First-principles data

When a surface Hf atom (bonded to 5 O, and to N of the adsorbate; 0.9 Å below the adsorbate-free surface's top heavy atom) beside intact adsorbed N2 on bare (001) surface of monoclinic HfO<sub>2</sub> (at a coverage of 0.95/nm²) is calculated with r2SCAN ΔSCF on r2SCAN+rVV10 geometries (remark: its lab check passed, but had no case like this; the surface is metastable, as it has a lower form; less sure for a transition metal in a compound), the Hf 4f7/2 BE shift from the substrate signal is 0.12 eV, the Hf 4f7/2 CLS in the initial-state approximation, relative to the substrate peak is -0.06 eV and the core-hole screening contribution to the Hf 4f7/2 BE shift relative to the substrate signal is 0.18 eV.